First-principles data

When a sheet of 1T-SnSe2 (space group P-3m1) (5 layers) is calculated with LDA, the ionization potential is 6.0 eV.

When the (11-20) surface of KSn2AsBr2 (space group P-6m2) (4.2 Å film) is calculated with PBEsol, the ionization potential is 4.5 eV.